With PBEsol on HSE06 geometries, we obtain for the S(C)–Be(Si) center in 4H-SiC in #186 (4H polytype, charge +1, spin 1/2, on the hexagonal site of Si and the quasi-cubic site of C, about C1 symmetry, nucleus: S with 1 Be at 2.09 Å and 3 Si at 2.17 to 2.19 Å, part of the defect, 3.08 Å from the atom with the most spin) a CQ(³³S) of 9.80 MHz and a Voronoi atomic spin population ρ of 0.020 electrons.
With DD-PBE0 on HSE06 geometries, we obtain for the point defect S(O) in rutile SnO2 in #136 (charge +1, spin 1/2, about C2v symmetry, nucleus: S with 3 Sn at 2.36 to 2.40 Å, part of the defect and with the most spin) (remark: this charge is never the stable one) a CQ(³³S) of -32.4 MHz and a Voronoi atomic spin population ρ of 0.776 electrons.
Calculations on the V(Ga)–S(P) center in zincblende GaP in #216 (charge -1, spin 1/2, about Cs symmetry, nucleus: S with 3 Ga at 2.34 to 2.35 Å, part of the defect, 3.77 Å from the atom with the most spin) with DFT-HSE06 yield a CQ(³³S) of 18.5 MHz, an electric field gradient asymmetry parameter of 0.05, a Voronoi atomic spin population ρ of 0.004 electrons and a l = 1 component of the spin population in the atom's PAW sphere of 0.002 electrons.
With PBEsol on HSE06 geometries, we obtain for S on N's site next to Zr on Al's site in wurtzite AlN in P63mc (charge +1, spin 1/2, about Cs symmetry, nucleus: S with 3 Al at 2.20 Å and 1 Zr at 2.44 Å, part of the defect, 2.44 Å from the atom with the most spin) a CQ(³³S) of 2.67 MHz and a Voronoi atomic spin population ρ of 0.070 electrons.
With PBEsol on HSE06 geometries, we obtain for the Sr(Hf)–S(O) center in baddeleyite-type HfO2 (charge -1, spin 1/2, on the O site with 3 Hf at a mean 2.08 Å, about C1 symmetry, nucleus: S with 2 O at 2.33 to 2.56 Å, 3 Hf at 2.44 to 2.73 Å and 1 Sr at 2.92 Å, part of the defect and with the most spin) (remark: this charge is never the stable one) a CQ(³³S) of -27.1 MHz and a Voronoi atomic spin population ρ of 0.520 electrons.